At the DFT (r2SCAN) level, Sc4Mg3Ru (P4/mmm) shows a mean Bader atomic volume of scandium of 16.2 Å3, a mean Bader atomic volume of magnesium of 25.6 Å3 and a mean Bader atomic volume of ruthenium of 32.7 Å3.
According to DFT (r2SCAN), V2Ni6Ru (C2/m) has a mean Bader atomic volume of vanadium of 9.1 Å3, a mean Bader atomic volume of nickel of 11.4 Å3 and a mean Bader atomic volume of ruthenium of 15.0 Å3.
At the DFT (r2SCAN) level, HfWCr4 (F-43m) shows a mean Bader atomic volume of hafnium of 12.8 Å3, a mean Bader atomic volume of tungsten of 19.2 Å3 and a mean Bader atomic volume of chromium of 12.6 Å3.
According to DFT (r2SCAN), Cu2ZnSiSeS3 (Cm) has a mean Bader atomic volume of copper of 13.8 Å3, a mean Bader atomic volume of zinc of 13.4 Å3, a mean Bader atomic volume of silicon of 6.8 Å3, a mean Bader atomic volume of selenium of 27.8 Å3 and a mean Bader atomic volume of sulfur of 24.5 Å3.